Computed values

Formula & Space group & System & Method & Remark & Result \\
\hline
Zn$_{4}$SSe$_{3}$ & P3m1 & biaxially strained by -1% in the (0001) plane & r²SCAN+SOC & - & energy relative to the unstrained structure 1.943 meV per atom; mean in-plane normal stress in the tension-positive convention -1.437 GPa \\
B2 GaCo & - & P = 3 GPa & PET-OMAD-S (machine-learned potential) & - & polycrystalline longitudinal sound velocity 5.470 km/s; transverse wave speed c$_{T}$ in a polycrystalline solid 2.635 km/s; elastic Debye temperature θ$_{D}$ 393.2 K \\
TaTiSi & P4/nmm & - & DFT (LDA) & - & average volume per atom 15.9 Å³ per atom \\
CoNi3Pd2 & P2/m & - & optB88-vdW & - & near-Fermi-level density of states (DOS, window half-width ≈ 0.2 eV) 1.369 states/eV per atom; electron spin polarization in an energy window around E$_{F}$ -74.72 %; maximum local spin moment 1.823 μB \\
V$_{2}$TaSiC$_{4}$ & P3m1 & - & PET-OMat-S (machine-learned potential) & without LO-TO splitting & highest phonon wavenumber at q = 0 (without LO–TO splitting) 729 cm^-1 \\
SnGeSe$_{4}$ & C2/m & biaxially strained by +1.5% in the (100) plane & r²SCAN+D3(BJ) & - & calculated lowest direct bandgap 0.513 eV \\
GdSH & P6$_{3}$/mmc & - & LDA+U+SOC & - & directional harmonic mean hole mass ⟨1/m$_{h}$*⟩⁻¹ 0.158 m_e; maximum local spin moment 6.825 μB; largest absolute orbital contribution to an atom's magnetic moment 0.012 μB \\
Pt$_{2}$TiSe$_{5}$Te & Cm & - & optB88-vdW & - & average volume per atom 24.2 Å³ per atom \\
LiSi$_{2}$Sb$_{3}$ & Imm2 & - & DFT-HSE06 & - & average volume per atom 27.6 Å³ per atom \\
Cd$_{2}$Pt & Cmcm & at the lattice parameters of PtAg$_{2}$ & HISS & - & calculated bandgap 0.00 eV \\
Zr3CN2 & Immm & - & DFT-PBEsol & - & formation energy from the elements -1.64 eV per atom \\
Sn$_{8}$Au$_{2}$PdNi & I4/mmm & - & DFT-PBEsol & - & polycrystalline longitudinal sound velocity 3.252 km/s; transverse wave speed c$_{T}$ in a polycrystalline solid 1.017 km/s; elastic Debye temperature θ$_{D}$ 121.4 K \\